First-principles data

M06-SX gives Ag2LaZn3 in P6/mmm a theoretical band gap of 0.00 eV. M08-HX predicts that Al₄PAs₂Sb in R3m, no. 160 has a theoretical band gap of 2.94 eV.